Simulation summary

At the HSE06 level, the point defect Zn_Sn in cassiterite (SnO2) (charge -1, spin 1/2, about Cs symmetry, nucleus: Sn with 6 O at 2.06 to 2.07 Å, 3.72 Å from the atom with the most spin) (remark: the isotropic part lacks core polarization) shows a principal ¹¹⁹Sn hyperfine value (smallest in size) of 7.53 MHz, a principal ¹¹⁹Sn hyperfine value (middle in size) of 8.73 MHz and a principal ¹¹⁹Sn hyperfine value (largest in size) of 9.09 MHz.